Calculated properties

Task: estimate the r2SCAN result for a Ga atom (bonded to 4 O; 2.87 Å from the defect) at interstitial H (charge -1; as H on metal; nearest metals In at 1.8 Å, Ga at 2.7 Å, Zn at 2.9 Å, Ga at 2.9 Å and In at 2.9 Å) in a-InGaZnO4 obtained at a quenching rate of 3 K ps⁻¹ (remark: not checked against measurements; a learned potential made the glass; usually not the lowest form at this charge; includes a lasting rearrangement of the glass; without the cell's charged background, about 0.2 eV higher per unit of positive charge; with the core hole its sign may differ).
Answer: initial-state ΔBE(Ga 1s) vs. the Ga mean in the defect-free film 0.38 eV and defect-induced initial-state shift in the Ga 1s binding energy of the same atom -0.03 eV